Calculated properties

[PBEsol] amorphous SiO2 with 4.1 OH per nm², band of the antisymmetric Mo-Cl stretch of Cl bonded to Mo (one mode per cell) at the reacting site before the step O-H* + (O)2MoCl3* → (O)3MoCl2* + HCl (earlier: MoCl5 binds at O-H and loses Cl as HCl, then the grafted group loses Cl as HCl to another O-H), 1.5 nm² cell (remark: not checked against measurements; one small patch, and a learned potential made the glass; less sure, as it couples to atoms that were held): infrared intensity I_⊥ (per cell, field perpendicular to the surface plane) = 0.1 km/mol